Calculated properties

tetragonal BaCaMo$_{2}$O$_{8}$ (I$\bar{4}$) was studied in DFT (PBEsol), where its G$_{VRH}$ equals 27.23 GPa, its Hill Young's modulus E$_{H}$ equals 72.26 GPa, its frequency of the highest optical mode at Γ in the computed cell equals 891.3 cm^-1, its excess enthalpy over a mechanical mixture of I41/a BaMoO$_{4}$ and I41/a CaMoO$_{4}$ equals 30.79 meV/atom, its Poisson's ratio (Hill) equals 0.327 and its longitudinal wave velocity of the polycrystalline aggregate equals 4.738 km s⁻¹. Within DFT (PBEsol), tetragonal HfPt$_{2}$Si$_{2}$ (I4/mmm) is found to have a lowest optical-branch frequency at the BZ center (negative for an imaginary mode) of -70.15 cm^-1.